Formula  Symmetry  Theory  Result
Mn₂FeAl₃  P4/mmm, No. 123  r²SCAN  noncollinear stabilization energy relative to the most stable collinear configuration 39.7 meV per magnetic atom; noncollinear stabilization energy with the crystal structure held fixed 39.6 meV per magnetic atom; energy gain of noncoplanar order over the lowest coplanar or collinear state 0.0 meV per magnetic atom; energy lowering from the trial's own spin structure to the most stable one found, whether collinear or non-collinear 39.7 meV per magnetic atom; relative spin angle θ for the closest neighbors that are not collinear 77 deg; EFM − E_min (minimum over collinear and non-collinear orders) 80 meV per magnetic atom
delafossite CuFeO2  R-3m  r2SCAN+U+rVV10  noncollinear stabilization energy relative to the most stable collinear configuration 0.0 meV per magnetic atom; noncollinear stabilization energy with the crystal structure held fixed 0.0 meV per magnetic atom; energy gain of noncoplanar order over the lowest coplanar or collinear state 0.0 meV per magnetic atom; energy lowering from the trial's own spin structure to the most stable one found, whether collinear or non-collinear 0.0 meV per magnetic atom; net moment per magnetic atom from an unconstrained noncollinear calculation 0.00 μ_B; magnetization allowing for noncollinear spins 0.00 T